First-principles data

| Formula | Space group | Theory | Result |
|---|---|---|---|
| LaBiSe3 | P21/m | r2SCAN+rVV10 | cell volume per atom 29.2 Å³/atom |
| Sr2CaTe3 | P-3m1 | r2SCAN+rVV10 | elastic shear modulus 24.4 GPa; elastic modulus 60.3 GPa; lateral contraction ratio ν 0.24; calculated density 4.69 g/cm3; bulk modulus B 38.2 GPa; universal anisotropy factor AU 0.84 |
| Au5ZnSn | P4/mmm | r2SCAN meta-GGA | Fermi-level DOS projected onto Au 5d orbitals (per eV per Au atom) 0.087; Fermi-level DOS projected onto Zn 3d orbitals (per eV per Zn atom) 0.010; Fermi-level DOS projected onto Sn 5s orbitals (per eV per Sn atom) 0.13; Fermi-level DOS projected onto Sn 5p orbitals (per eV per Sn atom) 0.48 |
| C22H20F4I2N4O2 | P-1 | r2SCAN+rVV10 | calculated bandgap energy 3.48 eV |
| ferrous pyrophosphate | P21/c | r2SCAN+U | mh* (3° from c) 25 m0; m* of holes at 3° from the normal to (100) 32 m0 |
| Y5Ir2Au | I4/mcm | r2SCAN meta-GGA | ε2^inter(0.5 eV) 60; ε2^inter(0.75 eV) 48; ε2^inter(1 eV) 46; ε2^inter(1.25 eV) 35; ε2^inter(1.5 eV) 27; ε2^inter(2 eV) 18 |
| SrMnSi4O10 | P4/ncc | HSE06 hybrid DFT | calculated bandgap energy 3.74 eV |
| C20H15N3O | P-1 | r2SCAN+rVV10 | formation energy per atom -0.02 eV/atom |